O vacancy with added NH near the a-SiO₂/a-InGaZnO₄ interface, d_int = 6.4 Å (in a-InGaZnO₄, from interface #1) by HISS (remark: one site in one model; not checked against measurements) → EB vs. free NH radical, positive if bound, constant charge +1 3.71 eV, EB vs. free NH radical, positive if bound, constant charge 0 4.89 eV, energy needed to detach the bound NH as a free radical when the Fermi level lies at the conduction band minimum (CBM) of amorphous InGaZnO₄ 4.89 eV
O vacancy with added NH near the a-Al₂O₃/a-InGaZnO₄ interface, d_int = 0.7 Å (in a-InGaZnO₄, from interface #2) by HISS (remark: one site in one model; a lower structure may be missing; the passivant doesn't stay bonded at the defect; includes a wider rearrangement of the stack; not checked against measurements) → EB vs. free NH radical, positive if bound, constant charge +2 2.43 eV, binding energy relative to an isolated NH radical (positive if bound) with the Fermi level at midgap of amorphous InGaZnO₄ 2.43 eV